DFT results

| crystal | system | theory | remark | result |
|---|---|---|---|---|
| reaction Mo(CH2CHCH2)Cp(CO)2* → Mo(CH2CHCH2)Cp(CO)* + CO* on Mo(110) precovered with 4.6 H per nm² | 1.75 nm² cell | harmonic transition-state theory on rev-vdW-DF2 | this method missed its lab check on clean surfaces' barriers; a bond is so stretched that an adsorbate may be little more than its pieces; an adsorbed state may be short-lived; may be too fast, as any rise to the separated fragments isn't counted | base-10 logarithm of the forward reaction rate constant in s⁻¹ at 200 °C 8.5; base-10 logarithm of the forward reaction rate constant in s⁻¹ at 300 °C 9.2; base-10 logarithm of the forward reaction rate constant in s⁻¹ at 400 °C 9.7 |
| CH3OH* → CH2OH* + H* on EtCp-precovered Ru(0001) (1.3 EtCp/nm²) | 1.59 nm² cell | harmonic transition-state theory on r²SCAN+rVV10//rev-vdW-DF2 | the same calculation in rev-vdW-DF2 missed its lab check on clean surfaces' barriers | base-10 logarithm of the forward reaction rate constant in s⁻¹ at 200 °C 5.6; base-10 logarithm of the forward reaction rate constant in s⁻¹ at 300 °C 6.7; base-10 logarithm of the forward reaction rate constant in s⁻¹ at 400 °C 7.5; log10 of the reverse rate constant in s⁻¹ at 300 °C, per site at unit coverages 3.4 |